First-principles data

r2SCAN+U predicts that triclinic Cu₃Ge₂Nb₂O₁₂ in P1, triclinic has a formation energy of -1.86 eV/atom. HSE06 predicts that rhombohedral Cs₄H₆S₃Se₃Sr in R3c, rhombohedral has a formation energy of -0.88 eV/atom. r2SCAN predicts that orthorhombic BCo₂O₅Sc in Pbam, orthorhombic has a formation energy of -2.30 eV/atom. r2SCAN predicts that Mn2ThU7N16 in P4mm has a formation energy of -1.46 eV/atom. r2SCAN predicts that orthorhombic FeGe₂Mg in Pbam, orthorhombic has a formation energy of -0.02 eV/atom. PBEsol gives orthorhombic Au₂Nb₂ReRu in Pmma, orthorhombic a formation energy of -0.14 eV/atom. r2SCAN predicts that tetragonal C₃₉Ca₆Nb₃₄ in I4/m, tetragonal has a formation energy of -0.50 eV/atom. HSE06+D3 predicts that MgS in R3m has a formation energy of -1.66 eV/atom. Experiment gives MgS (Fm-3m) a formation enthalpy of -346 kJ/mol (298.15 K).